Calculated properties

Task: estimate the r2SCAN meta-GGA result for neutral Hf on the Co site (HfCo) in Co2HfSc (P4/mmm) (supercell of 32 atoms).
Answer: mean outward shift of the defect site's first shell of neighbours 0.042 Å and largest shift of a host atom 0.201 Å

Task: estimate the r2SCAN meta-GGA result for a neutral Y vacancy in Y2Rh3Au (R-3m) (24-atom cell).
Answer: mean outward shift of the defect site's first shell of neighbours -0.072 Å and largest shift of a host atom 0.722 Å

Task: estimate the r2SCAN meta-GGA result for a neutral vacancy on the N sublattice (VN) in AsCaN (P21/m) (supercell of 48 atoms).
Answer: mean outward shift of the defect site's first shell of neighbours -0.146 Å and largest shift of a host atom 0.172 Å

Task: estimate the r2SCAN+rVV10 result for a neutral vacancy on the Sb sublattice (VSb) (site 1 of 4) in Ge2SSb4Te7 (Pm) (supercell of 28 atoms).
Answer: mean outward shift of the defect site's first shell of neighbours -0.058 Å and largest shift of a host atom 0.487 Å